Computed values

[DFT-HSE06] IO2 (Fdd2): calculated bandgap = 3.1 eV
[r²SCAN+rVV10] CrMoBr6 (Fdd2): calculated bandgap = 1.3 eV
[DD-r²SCANH] wurtzite beryllium monoxide (P6₃mc): calculated bandgap = 11.7 eV; vs observed: band gap = 10.5 eV
[DFT-r2SCAN] HfZrO₂F₄ (C2): calculated bandgap = 4.6 eV
[DD-RSH-CAM with spin-orbit coupling] In₂TeCl₆ (Fm-3m): calculated bandgap = 3.7 eV
[DFT-r2SCAN] Cs₂LiAl₃F₁₂ (R-3m): calculated bandgap = 8.3 eV
[PBE0] calcium tetrafluoroberyllate (CaBeF₄) (I4₁/amd): calculated bandgap = 11.1 eV
[DFT-r2SCAN] CsS (Immm): calculated bandgap = 2.0 eV
[r²SCAN+rVV10] Sn₂B₂O₃Te₂ (P3): calculated bandgap = 0.4 eV
[DFT-r2SCAN] MnBe₃ (P6₃/mmc): calculated bandgap = 0.0 eV
[DFT-HSE06] K₄MnPd₃F₁₂ (P-1): calculated bandgap = 2.7 eV
[r²SCAN+rVV10] Zr₂IBr₃ (P-6m2): calculated bandgap = 0.5 eV
[r²SCAN+rVV10] Pb3(PF6)F5 (P1): calculated bandgap = 5.5 eV
[DFT-PBE] LaNiAs (P-6m2): calculated bandgap = 0.0 eV
[rev-vdW-DF2] N₂IO₆Br (P1): calculated bandgap = 2.1 eV
[DD-r²SCANH with spin-orbit coupling] TlPaF₆ (R-3m): calculated bandgap = 7.1 eV